First-principles data

Formula; Space group; Method; Remark; E_f [eV atom⁻¹]; measured
Hg2Cd2STe3; Pmmm; HSE06 hybrid DFT; doubtful: it includes the strain energy of another functional's geometry; -0.23; -
Nb5MoPt4; P4/mmm; HSE06 hybrid DFT; doubtful: it includes the strain energy of another functional's geometry; -0.46; -
SrPbGe2O6; Fm-3m; MACE-MPA-0 (machine-learned potential); -; -1.89; -
Mg5Hg3; Cmmm; MACE-MPA-0 (machine-learned potential); -; -0.19; Mg5Hg3 (P63/mcm): formation enthalpy = -217 kJ/mol (298 K, Knudsen effusion mass spectrometry)